Simulation summary

F as an interstitial at the interface of NiSi(212) on Si(001), 1.69×10¹⁴ per cm² by HSE (remark: another sort of site lies lower; a lone dopant may differ; an idealized interface; the same calculation in r2SCAN failed its lab check) -> change in n-type Schottky barrier height (doped − undoped) 0.12 eV
PdTe2 (0001) (P-3m1)/HfS2 (0001) (P-3m1) by r2SCAN+rVV10 with HSE06 band edges (remark: this method failed a lab check: a barrier's change between two metals on one substrate) -> E_c − E_F at the interface 0.30 eV, E_F − E_v at the interface 1.54 eV
ZnSnP2 (100) (I-42d)/AlP (100) (F-43m) heterojunction, fit 2 by r2SCAN+rVV10 with HSE06 band edges (remark: not checked against measurements) -> valence-band offset (ZnSnP2 minus AlP) 0.74 eV, conduction-band offset (ZnSnP2 minus AlP) 0.19 eV
crystalline MoNbN2 on top of a-Al2O3, with 2 O/nm² at the interface by r2SCAN with HSE06 band edges (remark: a learned potential made the glass; doubtful) -> E_F − E_v at the interface 3.812 eV
FePd (100) (P4/mmm) on a Li3N (10-10) (P6/mmm) substrate by r2SCAN+rVV10 -> shortest nearest-neighbour distance across the interface 1.90 angstrom, interface dipole barrier 3.04 eV
Ta2Co on SiGe(001) by r2SCAN with HSE06 band edges (remark: this method failed its lab check) -> E_c − E_F at the interface 0.70 eV, E_F − E_v at the interface 0.33 eV
Pbca HfO2(010) on P63/mmc YCuO2(10-10) by r2SCAN+rVV10 -> work of separation 2.26 J/m2, shortest nearest-neighbour distance across the interface 1.87 angstrom, interface dipole barrier 1.27 eV
SiC2N4 (111) (Pn-3m)/B6O (0001) (R-3m) heterojunction by r2SCAN+rVV10 with HSE06 band edges -> valence-band offset (SiC2N4 minus B6O) 0.39 eV, conduction-band offset (SiC2N4 minus B6O) 3.14 eV
Cu(001) on BaO-ended BaZrO3(001) (cubic perovskite structure) by r2SCAN+rVV10 with HSE06 band edges -> E_c − E_F at the interface 1.40 eV
Ibam Ba2ZnAs2(010) on P-4m2 AlInP2(100) [zincblende (110)] by r2SCAN+rVV10 -> work of separation 0.66 J/m2, shortest nearest-neighbour distance across the interface 2.86 angstrom, interface dipole barrier -2.16 eV
GaAs/AlAs1−xPx (x = 0.5625) on GaAs(001) by HSE06 with spin–orbit coupling -> conduction-band offset (AlAs0.4375P0.5625 minus GaAs) -0.166 eV, valence-band offset (GaAs minus AlAs0.4375P0.5625) 0.764 eV, calculated band gap of GaAs 1.304 eV, calculated band gap of AlAs0.4375P0.5625 1.902 eV
Ca (111) on top of Sc2O3 (110) by r2SCAN+rVV10 (remark: this method failed a lab check: a work of adhesion's change between two substrates) -> work of separation 1.17 J/m2, work of adhesion (capped at twice the metal surface energy) 1.12 J/m2
Co2Al9 (001) (P21/c) on a HfN (100) (Fm-3m) substrate by r2SCAN+rVV10 -> work of separation 2.32 J/m2, shortest nearest-neighbour distance across the interface 1.98 angstrom, contact potential difference 2.26 eV
Zn0.5625Cd0.4375Se/CdSe on MgS0.0625Se0.9375(001) by HSE06 with spin–orbit coupling -> conduction-band offset (CdSe minus Zn0.5625Cd0.4375Se) -0.382 eV, valence-band offset (Zn0.5625Cd0.4375Se minus CdSe) -0.045 eV, calculated band gap of Zn0.5625Cd0.4375Se 1.747 eV, calculated band gap of CdSe 1.320 eV
P6/mmm TaB2(0001) on F-43m ZnSe(110) by r2SCAN+rVV10 with HSE06 band edges (remark: this method failed a lab check: a barrier's change between two metals on one substrate) -> E_c − E_F at the interface 0.22 eV, E_F − E_v at the interface 2.12 eV
BiGaO3 (001) (Pcca) on a LaN (100) (Fm-3m) substrate by r2SCAN+rVV10 -> work of separation 1.19 J/m2, shortest nearest-neighbour distance across the interface 2.40 angstrom, interface dipole barrier 2.44 eV
Ir2P (110) (Fm-3m) on a BN (110) (F-43m) substrate by r2SCAN+rVV10 (remark: this method failed a lab check: work of separation) -> work of separation 1.34 J/m2
La2Si2O7 (011) (P21/c) on a BaTiO3 (110) (P4mm) substrate by r2SCAN+rVV10 -> work of separation 1.13 J/m2, shortest nearest-neighbour distance across the interface 2.10 angstrom, interface dipole barrier -0.71 eV
TiAlN2 (001) (P4/mmm) [rock salt (100)]/SnO2 (110) (P42/mnm) by r2SCAN+rVV10 with HSE06 band edges (remark: this method failed a lab check: a barrier's change between two metals on one substrate) -> E_c − E_F at the interface -0.72 eV, E_F − E_v at the interface 3.58 eV
BiInO3 (100) (Pna21) on a BaTiO3 (010) (Amm2) substrate by r2SCAN+rVV10 -> work of separation 2.19 J/m2, shortest nearest-neighbour distance across the interface 2.08 angstrom, interface dipole barrier 0.11 eV
GaN/a-Ga0.7Hf0.3O1.65 interface by r2SCAN with hybrid band edges (remark: a learned potential made the glass; this method failed a lab check: barrier for electrons) -> conduction-band offset (Ga0.7Hf0.3O1.65 minus GaN) 0.80 eV
AgMg(110) on OsB2(110) (ruthenium diboride structure) by r2SCAN+rVV10 -> work of separation 2.69 J/m2, work of adhesion (capped at twice the metal surface energy) 2.18 J/m2, equilibrium contact angle 0 degrees, metal–substrate distance 1.94 angstrom
LaAsTe (001) (Pnma)/MgTiO3 (0001) (R-3) heterojunction by r2SCAN+rVV10 with HSE06 band edges -> valence-band offset (LaAsTe minus MgTiO3) 4.55 eV, conduction-band offset (LaAsTe minus MgTiO3) -0.27 eV
Pm-3m VIr3(100) on Pa-3 RuS2(100) by r2SCAN+rVV10 -> shortest nearest-neighbour distance across the interface 2.32 angstrom, interface dipole barrier 0.67 eV